We ran HSE06 ΔSCF on r2SCAN+rVV10 geometries on a surface Al atom (bonded to 5 O, and to O of the adsorbate; 2.0 Å below the adsorbate-free surface's top heavy atom) beside intact adsorbed RuCpEt(CO)2 on amorphous Al2O3 with 7.2 OH groups/nm² (adsorption density 0.90 nm⁻²) (remark: its lab check passed, but had no case like this; one small patch, and a learned potential made the glass; the surface is metastable, as it has a lower form) and found that its ΔBE(Al 2p3/2) vs. the substrate peak is 0.87 eV.